HSE06 gives S (space group P3121) a theoretical min. direct gap of 3.28 eV and a theoretical E_g^SOC of 2.94 eV. When S (Fddd) is measured, the band gap is 2.5 eV. HSE06 predicts that CrO6PoSb (space group P-31c) has a theoretical min. direct gap of 3.47 eV and a theoretical E_g^SOC of 2.96 eV.